First-principles data

| formula | space group | method | result |
|---|---|---|---|
| intermetallic La<sub>2</sub>CoNi | Amm2 | DFT-r2SCAN | average La Bader charge 1.09 e; average Co Bader charge -1.02 e; average Ni Bader charge -1.17 e |
| ScAgCaTe3 | Cmcm | r2SCAN+rVV10 | shortest Ag–Te distance 2.72 angstrom; shortest Sc–Te distance 2.97 angstrom; shortest Ca–Te distance 3.21 angstrom |